r²SCAN run on cubic vanadium carbide (VC) in Fm-3m, #225, boron trapped by the vanadium vacancy, B coordinated to 4 C, host C in off-lattice positions (remark: run without spin, though r2SCAN would give the crystal moments) finished: B vibrational energy ħω (lowest of three modes, frozen host lattice) = 63 meV, B vibrational energy ħω (middle of three modes, frozen host lattice) = 77 meV, highest of the three localised-mode energies of boron (frozen host) = 92 meV